r²SCAN gives a neutral vacant vanadium site in tetragonal TiV<sub>2</sub>Sb (titanium vanadium antimonide) (P4<sub>2</sub>/mmc) (pure-element reservoirs, 32-atom supercell) a formation energy of 1.74 eV.
HSE predicts that monoclinic CdAl<sub>4</sub>P<sub>4</sub>S (Cm) has a median energy of optical transitions of 5.810 eV.
r²SCAN gives the (100) surface of Ca4PbTe5 (I4/mmm) (6.7 Å film) a surface energy of 0.70 J m-2.
HSE predicts that monoclinic Nb<sub>6</sub>Si<sub>5</sub> (niobium silicide) (C2/c) has a density of states N(E) averaged over approximately E<sub>F</sub> ± 0.4 eV of 0.412 states/eV per atom.
GGA-PBEsol predicts that Cd replacing Mg in tetragonal Mg-Ir-Zn compound MgIrZn<sub>2</sub> (I-4m2) (sublattice concentration 1/9) has a density of states N(E) averaged over approximately E<sub>F</sub> ± 0.4 eV of 0.361 states/eV per atom.
mBEEF predicts that Pd4Cu3InSn (Cm) (remark: doubtful: it includes the strain energy of another functional's geometry) has a ΔE<sub>mix</sub> vs. C2/m Pd<sub>4</sub>Cu<sub>3</sub>Sn<sub>2</sub> and C2/m Pd<sub>4</sub>Cu<sub>3</sub>In<sub>2</sub> of -1.819 meV/atom.
GGA-PBEsol predicts that Mn replacing Ir (next to 6 Gd and 3 In) in trigonal Gd-Ir-In compound GdIrIn (P31m) (sublattice concentration 1/9) has a density of states N(E) averaged over approximately E<sub>F</sub> ± 0.4 eV of 0.792 states/eV per atom, an electron spin polarization in an energy window around E<sub>F</sub> of -12.32 %, a total magnetic moment per cell of 66.81 Bohr magnetons and a maximum local spin moment of 6.981 Bohr magnetons.
r²SCAN gives Al replacing Si (5-fold site) in orthorhombic MgLa<sub>2</sub>Cu<sub>4</sub>Si<sub>3</sub> (magnesium lanthanum copper silicide) (C222) (sublattice concentration 1/9) a substitutional energy of 0.69 eV.